1. Y2Cr2C3 in C2/m: PBEsol+DMFT maximum long-time d-shell magnetic moment in the paramagnetic phase 0.236 μ_B, largest unscreened (instantaneous) d-shell local moment 1.874 μ_B, ratio of the quasiparticle effective mass to the band mass 1.188